Ga₂AlAs₃ [Imm2] by GFN1-xTB (tight binding) (remark: without LO-TO splitting) -> highest phonon wavenumber at q = 0 (without LO–TO splitting) 325 1/cm
InGa₃O₆ [R3], +2.4% biaxial strain in the (0001) plane by GFN1-xTB (tight binding) -> average of the two in-plane principal stresses (tension taken as positive) 5.846 GPa
RbLiTa₂O₆ [Fm3̄m], on the lattice of CsLiTa2O6 by DFT-PBE (remark: doubtful) -> harmonic average of the effective mass of holes over crystal directions 1.554 m0
Li₂Fe₃TeO₈ [P6₃mc], +1.5% biaxial strain in the (0001) plane by DFT-PBE -> total magnetic moment per atom 1.0 Bohr magnetons per atom